Computed values

## reaction AlH(Me-amd)* → Al(Me-amd)* + H* on Rh(111), Me-amd: N,N'-dimethylacetamidinate
harmonic transition-state theory on RPBE//rev-vdW-DF2 results
log10 of the forward rate constant in s⁻¹ (200 °C): 13.0
log10 of the forward rate constant in s⁻¹ (300 °C): 13.1
log10 of the forward rate constant in s⁻¹ (400 °C): 13.1
log10 of the backward rate constant in s⁻¹ (300 °C, per site at unit coverages): 12.9

## elementary step HCO* + * → CH* + O* on θ-CuAl2(001) with Al termination
harmonic transition-state theory on rev-vdW-DF2 results
remark: this method missed its lab check on barriers
log10 of the forward rate constant in s⁻¹ (200 °C): 6.8
log10 of the forward rate constant in s⁻¹ (300 °C): 8.0
log10 of the forward rate constant in s⁻¹ (400 °C): 8.8
log10 of the backward rate constant in s⁻¹ (300 °C, per site at unit coverages): -9.3

## iodine transfer from adsorbed SiI2N(C(CH3)(NCH3))(CH3) to the Co/Si-terminated CoSi(100) surface leaving adsorbed SiIN(C(CH3)(NCH3))(CH3)
harmonic transition-state theory on optB88-vdW//rev-vdW-DF2 results
remark: the same calculation in rev-vdW-DF2 missed its lab check on barriers; the saddle has no imaginary mode on a rigid slab
log10 of the forward rate constant in s⁻¹ (200 °C): 13.0
log10 of the forward rate constant in s⁻¹ (300 °C): 13.1
log10 of the forward rate constant in s⁻¹ (400 °C): 13.1

## F-transfer step from adsorbed MoF4 to the Mo(110) surface, MoF4* → MoF3* + F*
harmonic transition-state theory on RPBE//rev-vdW-DF2 results
log10 of the forward rate constant in s⁻¹ (200 °C): 7.0
log10 of the forward rate constant in s⁻¹ (300 °C): 8.0
log10 of the forward rate constant in s⁻¹ (400 °C): 8.7
log10 of the backward rate constant in s⁻¹ (300 °C, per site at unit coverages): 5.7

## RuO* → Ru* + O* on Ru(10-15)
harmonic transition-state theory on r2SCAN+rVV10//rev-vdW-DF2 results
remark: the same calculation in rev-vdW-DF2 missed its lab check on barriers
log10 of the forward rate constant in s⁻¹ (200 °C): 3.8
log10 of the forward rate constant in s⁻¹ (300 °C): 5.4
log10 of the forward rate constant in s⁻¹ (400 °C): 6.6
log10 of the backward rate constant in s⁻¹ (300 °C, per site at unit coverages): 4.9

## the reaction IrF* → Ir* + F* on Ir(111) precovered with 16.5 Si per nm², 1.03 nm² cell
harmonic transition-state theory on r2SCAN+rVV10//rev-vdW-DF2 results
remark: the same calculation in rev-vdW-DF2 missed its lab check on clean surfaces' barriers; the surface itself rearranges; the layer rearranges into a lower form than its reference; the layer has a lower arrangement that the search missed; the barrier may be far too high, as the path may not begin at the reactant's lowest pose; counts from the reactant's rearranged layer; the top may be too high, as its layer is in a higher form than the reactant's; the layer is metastable
log10 of the forward rate constant in s⁻¹ (200 °C): 5.4
log10 of the forward rate constant in s⁻¹ (300 °C): 6.6
log10 of the forward rate constant in s⁻¹ (400 °C): 7.5

## Ti(NH3)Cl3(ads) → Ti(NH2)Cl3(ads) + H(ads) on TiN(100) with mixed N/Ti termination
harmonic transition-state theory on rev-vdW-DF2 results
remark: this method missed its lab check on barriers
log10 of the forward rate constant in s⁻¹ (200 °C): 8.3
log10 of the forward rate constant in s⁻¹ (300 °C): 8.9
log10 of the forward rate constant in s⁻¹ (400 °C): 9.4
log10 of the backward rate constant in s⁻¹ (300 °C, per site at unit coverages): 3.3

## reaction N(CH3)2* → CH3NCH2* + H* on Si-terminated tetragonal MoSi2(112) precovered with 1.6 N(CH3)2 per nm², 1.24 nm² cell
harmonic transition-state theory on RPBE//rev-vdW-DF2 results
log10 of the forward rate constant in s⁻¹ (200 °C): 1.1
log10 of the forward rate constant in s⁻¹ (300 °C): 3.1
log10 of the forward rate constant in s⁻¹ (400 °C): 4.6
log10 of the backward rate constant in s⁻¹ (300 °C, per site at unit coverages): 6.3

## the reaction Pt(acac)* → Pt* + acac* on Si-terminated PtSi(011) (axes b < a < c), acac: acetylacetonate
harmonic transition-state theory on optB88-vdW//rev-vdW-DF2 results
remark: the same calculation in rev-vdW-DF2 missed its lab check on barriers
log10 of the forward rate constant in s⁻¹ (200 °C): 8.0
log10 of the forward rate constant in s⁻¹ (300 °C): 8.9
log10 of the forward rate constant in s⁻¹ (400 °C): 9.6
log10 of the backward rate constant in s⁻¹ (300 °C, per site at unit coverages): 10.9

## the reaction CH2CH* → C2H2* + H* on Al-terminated γ-TiAl(110)
harmonic transition-state theory on RPBE//rev-vdW-DF2 results
log10 of the forward rate constant in s⁻¹ (200 °C): 8.5
log10 of the forward rate constant in s⁻¹ (300 °C): 9.3
log10 of the forward rate constant in s⁻¹ (400 °C): 9.8
log10 of the backward rate constant in s⁻¹ (300 °C, per site at unit coverages): 4.9

## the reaction CH2C(CH)OH* → CHC(CH)OH* + H* on Ni(111)
harmonic transition-state theory on RPBE//rev-vdW-DF2 results
log10 of the forward rate constant in s⁻¹ (200 °C): 8.8
log10 of the forward rate constant in s⁻¹ (300 °C): 9.6
log10 of the forward rate constant in s⁻¹ (400 °C): 10.2
log10 of the backward rate constant in s⁻¹ (300 °C, per site at unit coverages): 7.9

## the reaction Si3H8* → SiH3SiH2* + SiH3* on Si-terminated TaSi2(10-12)
harmonic transition-state theory on r2SCAN+rVV10//rev-vdW-DF2 results
remark: the same calculation in rev-vdW-DF2 missed its lab check on barriers; the barrier may be too low, as DFT didn't follow the whole path; it probably has a faster way to split; an earlier saddle may be higher
log10 of the forward rate constant in s⁻¹ (200 °C): 13.0
log10 of the forward rate constant in s⁻¹ (300 °C): 13.1
log10 of the forward rate constant in s⁻¹ (400 °C): 13.1
log10 of the backward rate constant in s⁻¹ (300 °C, per site at unit coverages): 0.8
log10 of the reaction probability per collision from the gas (300 °C): 0.0

## elementary step H2_ads → 2 H_ads at the Si-terminated Mo3Si(110) surface
harmonic transition-state theory on RPBE//rev-vdW-DF2 results
log10 of the forward rate constant in s⁻¹ (200 °C): 9.7
log10 of the forward rate constant in s⁻¹ (300 °C): 10.2
log10 of the forward rate constant in s⁻¹ (400 °C): 10.6
log10 of the backward rate constant in s⁻¹ (300 °C, per site at unit coverages): 13.1
log10 of the reaction probability per collision from the gas (300 °C): -3.9

## H-transfer step from adsorbed CH3C(C)CH2 to the W(110) surface, CH3C(C)CH2* → CH3C(C)CH* + H*
harmonic transition-state theory on RPBE//rev-vdW-DF2 results
log10 of the forward rate constant in s⁻¹ (200 °C): 10.6
log10 of the forward rate constant in s⁻¹ (300 °C): 11.1
log10 of the forward rate constant in s⁻¹ (400 °C): 11.5
log10 of the backward rate constant in s⁻¹ (300 °C, per site at unit coverages): 4.5